Calculated properties

| Crystal | Case | Functional | Remark | ΔE<sub>a</sub>,app (covered − clean), with gas-phase reference states [eV] |
|---|---|---|---|---|
| N<sub>2</sub>O* → N<sub>2</sub>* + O* on Ru(0001) already carrying 2.9 × 10¹⁴ CH<sub>2</sub>CHCH<sub>2</sub>/cm² | in-plane cell area 1.02 nm² | optB88-vdW//rev-vdW-DF2 | the same calculation in rev-vdW-DF2 missed its lab check on clean surfaces' barriers; the clean surface's value is doubtful | -0.24 |
| the reaction Mo((CH3)3CN)2(N(CH3)2)2* → Mo((CH3)3CN)2(CH3NCH2)(N(CH3)2)* + H* on Mo(321) precovered with 3.0 N(CH3)2 per nm² | 1.67 nm² cell | RPBE//rev-vdW-DF2 | it binds differently on the clean surface; the clean surface's value is doubtful; further bonds break past the saddle | 7.35 |
| reaction Rh(cod)(Cp)* → Rh(Cp)* + cod* on Rh(111) precovered with 10.2 H per nm² | 1.57 nm² cell, cod: 1,5-cyclooctadiene | rev-vdW-DF2 | this method missed its lab check on clean surfaces' barriers; DFT didn't follow the whole path; the clean surface's value is doubtful | 0.10 |
| reaction Ir(MeCp)(cod)* → Ir(cyclo[CCH2CH2CHCHCH2CH2CH])(MeCp)* + H* on Ir(111) precovered with 7.4 O per nm² | 1.61 nm² cell, cod: 1,5-cyclooctadiene | rev-vdW-DF2 | this method missed its lab check on clean surfaces' barriers; it binds differently on the clean surface; the clean surface's value is doubtful | 0.99 |